compound, symmetry, system, method, electron affinity (EA) [eV]
ScAlAs2, No. 166, "(11-20) slab, 7.6 Å thick film", optB86b-vdW, 4.30
chalcopyrite InGaP2, I-42d, "(110) surface, 6.0 Å film", GGA-PBE, 4.70